[MACE-MPA-0 (machine-learned potential)] Al1 Ga1 O7 Zn4 (space group P6_3/mmc): volume = 11 Å³ per atom
[HSE06] Fe7Co (space group Pmmm) (remark: doubtful: it includes the strain energy of another functional's geometry): formation energy = 0.0 eV per atom
[SOGGA] Mo1 O6 Y3 (space group R-3) (remark: doubtful: a missing or small moment may come from starting with too little spin, or none): calculated band gap = 0.0 eV
[HSE06] Ni1 O2 Sr1 (space group P4/mmm): largest spin moment on one atom = 0.002 μB
[M06-SX] Ta7Pd (space group Pm-3): volume = 18 Å³ per atom
[r2SCAN+rVV10] Mo3 Nb5 (space group P4/mmm) (remark: doubtful: it includes the strain energy of another functional's geometry): formation energy = -0.1 eV per atom
[rVV10] C8H7AsO2 (space group P2_1): calculated band gap = 2.3 eV
[PBEsol] Fe11 Ir4 Mn1 (space group Pm-3m), +0.8% biaxial strain in the (001) plane: volume = 12 Å³ per atom
[EV93] Bi4 O9 Y2 (space group C2/m): electron effective mass = 1.15 electron masses
[PBEsol] LaCl3 (space group P63/mmc): formation energy = -2.4 eV per atom; vs expt.: LaCl3 (P63/m): formation enthalpy = -254.9 kcal/mol (298 K, solution calorimetry)
[r2SCAN] Fe1 La2 Ni1 Si4 (space group Amm2): formation energy = -0.7 eV per atom
[rVV10] NbMo2S3Te2Se (space group Cm): density of states within about 0.2 eV of the Fermi level = 0.376 states/eV per atom